With r2SCAN, we obtain for VRuAs (space group F-43m) a calculated minimum direct band gap of 1.36 eV.